Simulation summary

formula; space group; system; functional; remark; result; experiment
In₂GaAlO₆; R3; neutral point defect V_O (site 2 of 2), 40-atom supercell, referenced to the pure elements; GGA-PBEsol; -; defect formation enthalpy ΔHf 4.62 eV; -
Cu2Ga2Se3S; I4/mmm; -; r²SCAN; -; mean atomic volume 17.7 Å^3/atom; -
Cu2O; Pn-3m; -; MACE-MPA-0 (machine-learned potential); -; "polycrystalline longitudinal sound velocity 4.589 km/s; polycrystalline shear wave velocity 1.196 km/s; elastic Debye temperature θD 172.1 K"; longitudinal speed of sound = 4.5 km/s (single crystal), Debye temperature = 188 K (cuprite, 298 K)
Ga3AlAs2Sb2; Pmm2; neutral Ga vacancy (site 2 of 3), 32-atom cell, from the pure elements; GGA-PBE; -; defect formation enthalpy ΔHf 2.27 eV; -
TiSe; Pnma; (001) surface, 12.5 Å film; r²SCAN; -; work function φ 3.96 eV; -
TiMoCu2; Pmn21; (100) surface, 4.4 Å film; GGA-PBE; doubtful; work function φ 4.32 eV; -
GaBAl6N8; F-43m; -; GGA-PBEsol; -; "density 3.679 g/cm^3; avg. NN distance rNN 1.806 Å; length of lattice vector a 8.618 Å; mean interatomic distance between gallium and its 4 nearest neighbouring atoms 1.901 Å; mean interatomic distance between boron and its 4 nearest neighbouring atoms 1.706 Å"; -
AgNaBr2; R-3m; S substituting for Br, 1 in 14; HSE; -; "theoretical widest band gap in the vicinity of the Fermi level 2.474 eV; theoretical ε(lowest unoccupied) − ε(highest occupied) 0.726 eV; net spin magnetisation per cell 1 μ_B; largest on-site spin moment 0.295 μ_B"; -
InGaN₂; P3m1; point defect C_N (next to 1 Ga and 3 In), +0.75% biaxial strain in the (0001) plane (indexed on the ordered cell), 1 in 18; DFT-LDA; doubtful: the moment doesn't fit the electron count, so bands are partly filled on this k-mesh; "net spin magnetisation per cell 0.778 μ_B; largest on-site spin moment 0.188 μ_B"; -
GeHf₂SnO₈; P-4m2; -; MACE-MPA-0 (machine-learned potential); -; ΔEf -2.53 eV per atom; -
Sc₄SeTe₅; Cm; -; rVV10; -; mean atomic volume 29.4 Å^3/atom; -
Ag₂Se; P2₁2₁2₁; point defect P_Se, substituted fraction x = 1/8; GGA-PBE; -; "length of lattice vector a 4.339 Å; unit-cell parameter b 7.027 Å; c-axis length 8.031 Å; average bond length at the dopant site (6 nearest neighbors) 2.575 Å; ΔV/V (per-atom volumes) -0.740 %"; -